Q: What does r²SCAN give for a Zn atom (bonded to 4 O and 1 H; to 5 O without the defect; 1.75 Å from the defect) at an O vacancy holding one H (charge -1; as H on metal; the missing O was bonded to 1 In, 1 Ga and 1 Zn; nearest metals In at 1.5 Å, Ga at 1.6 Å, Ga at 2.6 Å, Ga at 3.5 Å and Ga at 3.6 Å) in a-InGaZnO$_4$ (remark: such values missed their lab check; a learned potential made the glass; the structure isn't a minimum in HSE06; metals trap two of the electrons, and in HSE06 such forms are almost never as stable as charge +1)?
A: The ⁶⁷Zn C_Q is 7.3 MHz and the η$_Q$ is 0.58.